Na2HCl (R-3m), +2% biaxial strain in the (0001) plane by revTPSS → calculated band gap E<sub>g</sub> 4.44 eV
lithium silver phosphide (Li<sub>2</sub>AgP) (Cmcm) by PBE (remark: without LO-TO splitting) → highest phonon wavenumber at q = 0 (without LO–TO splitting) 401 cm-1